Simulation summary

DD-r²SCANH with spin-orbit coupling run on monoclinic Mo3S7Cl4 (space group P21/c) finished: lowest direct band-to-band transition energy minus band gap in DD-r2SCANH = 0.00 eV
DD-r²SCANH run on CaO2 (space group Pa-3) finished: lowest direct band-to-band transition energy minus band gap in DD-r2SCANH = 0.00 eV
DD-r²SCANH with spin-orbit coupling run on monoclinic Cd2Ti3O8 (space group C2/m) finished: lowest direct band-to-band transition energy minus band gap in DD-r2SCANH = 0.12 eV
DD-r²SCANH with spin-orbit coupling run on monoclinic Cs3LaF6 (space group P21/c) finished: lowest direct band-to-band transition energy minus band gap in DD-r2SCANH = 0.00 eV